DFT results

Crystal; Space group; System; Theory; Lowest Γ-point phonon frequency excluding acoustic modes (imaginary reported as negative) [cm-1]
Ba2SrZr3O9; P4/mmm; -; MACE-MPA-0 (machine-learned potential); -57.38
α-Ta2C; P-3m1; -1.5% biaxial strain in the (0001) plane, other dimensions held; PET-MAD-S 1.6 (machine-learned potential); 117.0